DFT results

Formula & Space group & System & Method & Remark & Energy of substitution [eV] \\
\hline
NiAs-type AlP & P6_3/mmc & Pd on the Al site, substitution level 1/24 & PET-OMat-S (machine-learned potential) & - & 0.47 \\
NbTe4 & C2/c & In on the Nb site, substitution level 1/6 & HSE06 & doubtful: it includes the strain energy of another functional's geometry & 2.45 \\
Al4Ir5Hf & P4/mmm & Ru on the Ir site (13-fold site), substitution level 1/20 & PBEsol & - & 0.68 \\
In2Ga2S3Te3 & - & P substituting for S (site 1 of 3) in a sheet, 1 in 6 & MACE-MPA-0 (machine-learned potential) & - & 1.34 \\
CoY2LaSr & P2/m & Sc on the La site, substitution level 1/6 & r2SCAN+SOC & doubtful: it includes the strain energy of another functional's geometry & 0.15 \\
AgPd5Si & P4/mmm & Pt on the Pd site (12-fold site), substitution level 1/20 & SevenNet-l3i5 (machine-learned potential) & - & 0.27 \\
Al2RhZr6 & P-62m & Hg on the Al site, substitution level 1/6 & HSE06 & doubtful & 0.85 \\
rock-salt InSe & Fm-3m & Ru substituting for In, 1 in 16 & BEEF-vdW & doubtful & 0.81 \\
Pb8SSe6Te & Cmmm & Cl substituting for Se (site 2 of 2), 1 in 12 & HSE06 & - & 0.03 \\
VPt3 & Pm-3m & Nb substituting for V, 1 in 8 & HSE06 & doubtful: it includes the strain energy of another functional's geometry & -0.64 \\
HfS3 & P2_1/m & Al on the Hf site, substitution level 1/8 & MACE-MPA-0+D3(BJ) (machine-learned potential) & - & 3.42 \\
In5GaSb6 & Pmm2 & Cd substituting for In (site 1 of 3), 1 in 20 & r2SCAN & doubtful & 0.46 \\
Zr8In2C3N3 & P-3m1 & W substituting for Zr (next to 6 C), 1 in 24 & r2SCAN & - & 2.18 \\
CdCuLaAs2 & P3m1 & Zn on the Cu site, substitution level 1/6 & r2SCAN+D3(BJ)-ATM+SOC & doubtful: it includes the strain energy of another functional's geometry & 0.18 \\
ThCs2Cl6 & Fm-3m & Ba on the Cs site, substitution level 1/8 & AM05 & doubtful: it includes the strain energy of another functional's geometry & 1.38 \\
Ni6PtGe4 & P3m1 & In substituting for Ge (site 1 of 4), 1 in 12 & rMS-RPBEl & doubtful: it includes the strain energy of another functional's geometry & 0.45 \\